Simulation summary

CrAu4 [I4/m], uud state / DFT (LDA) / magnetic moment 0.23 μB per atom
LaRuSbO6 [P312] / DFT (LDA) / magnetic moment 0.22 μB per atom
Y3MoSe6 [R-3] / DFT-PBEsol (remark: doubtful) / magnetic moment 0.24 μB per atom
Co4NiCu3 [R-3m], at 2.5 gigapascals / DFT-r2SCAN / magnetic moment 0.95 μB per atom
Ti3Zn5 [Pmmm] / DFT-PBEsol / magnetic moment 0.05 μB per atom
HfCrRuAl [F-43m], +2.4% biaxial strain in the (111) plane, other dimensions held / DFT-PBEsol (remark: doubtful: the k-mesh, or the interpolation on it, may be too coarse) / magnetic moment 0.75 μB per atom
RuNi2Ga [P4/mmm], with the lattice vectors of FeNi2Ga / DFT-r2SCAN (remark: doubtful) / magnetic moment 0.50 μB per atom
FeCo4Cu3 [Pmmm], (100) in-plane biaxial strain of +2% / r2SCAN-L / magnetic moment 1.20 μB per atom